DFT results

Calculations on B on Ga's site next to interstitial N in wurtzite GaN in P63mc (charge +3, Cs symmetry, local vibrational mode: the 13th highest of 13, in a phonon gap) with r2SCAN (remark: its lab check passed, but had no case like this) yield a harmonic vibrational frequency shift on substituting ¹⁰B for the defect's ¹¹B of 1.0 cm^-1.